Calculated properties

Calculations on Sn2HfZrS6 [Pmc21] with HSE06 hybrid DFT (remark: doubtful: it includes the strain energy of another functional's geometry) yield a ΔH<sub>mix</sub> relative to SnZrS<sub>3</sub> (Pnma) and SnHfS<sub>3</sub> (Pnma) of 0.224 meV per atom.